DFT results

With DFT (PBE), we obtain for substitutional In on the Sn site (InSn) in SnSiGe$_2$ [No. 156] (25% In doping) a near-Fermi-level density of states (DOS, window half-width ≈ 0.4 eV) of 0.145 states/eV per atom. With revPBE, we obtain for a film, in (101) orientation, of TiH$_2$ (thickness ~8 Å, O replacing the outermost H atoms) a WF of 4.7 eV. With DFT (PBE), we obtain for the (0001) surface plane of α-quartz SiO$_2$ (t$_{film}$ = 9.1 Å) a surface energy σ of 2.2 J/m2. Experimentally, SiO2 (quartz, P3121) has a mean surface energy of 0.78 J/m² (powder). Calculations on the (100) surface plane of CoNi$_2$Si$_6$ [No. 71] (t$_{film}$ = 3.8 Å) with r2SCAN meta-GGA (remark: doubtful) yield a near-Fermi-level density of states (DOS, window half-width ≈ 0.2 eV) of 0.273 states/eV per atom.